Calculated properties

La3Ni4Ga2 (C2/m) by r²SCAN => average Bader charge of La 1.25 e, average Bader charge of Ni -0.74 e, average Bader charge of Ga -0.39 e
Ni2TiSn (P6_3/mmc) by r²SCAN => average Bader charge of Ni -0.76 e, average Bader charge of Ti 1.44 e, average Bader charge of Sn 0.08 e
LaFeRhGe2 (I-4m2) by r²SCAN => average Bader charge of La 1.54 e, average Bader charge of Fe 0.33 e, average Bader charge of Rh -0.79 e, average Bader charge of Ge -0.54 e
Ta3Nb2Ir (Cmmm) by r²SCAN => average Bader charge of Ta 0.48 e, average Bader charge of Nb 0.19 e, average Bader charge of Ir -1.82 e
Heusler Ir2MnAl (Fm-3m) by r²SCAN => average Bader charge of Ir -1.60 e, average Bader charge of Mn 0.98 e, average Bader charge of Al 2.21 e
YNiIn4 (Cmcm) by r²SCAN => average Bader charge of Y 1.60 e, average Bader charge of Ni -0.73 e, average Bader charge of In -0.22 e
CaRh3Sb2 (C2/m) by r²SCAN => average Bader charge of Ca 1.42 e, average Bader charge of Rh -0.57 e, average Bader charge of Sb 0.14 e
Mn2Ga (Pnma) by r²SCAN => average Bader charge of Mn 0.27 e, average Bader charge of Ga -0.55 e
C21H15BrOS (P-1) by r2SCAN+rVV10 => average Bader charge of C 0.01 e, average Bader charge of H 0.06 e, average Bader charge of O -1.16 e, average Bader charge of S 0.09 e, average Bader charge of Br -0.11 e
Cs4KMg3F12 (Im-3m) by r²SCAN => average Bader charge of Cs 0.92 e, average Bader charge of K 0.88 e, average Bader charge of Mg 1.80 e, average Bader charge of F -0.83 e
BaFe2S3 (Pm) by r²SCAN => average Bader charge of Ba 1.56 e, average Bader charge of Fe 0.88 e, average Bader charge of S -1.11 e
Sr2Pd4BiSb3 (P-4m2) by r²SCAN => average Bader charge of Sr 1.44 e, average Bader charge of Pd -0.66 e, average Bader charge of Bi 0.14 e, average Bader charge of Sb -0.13 e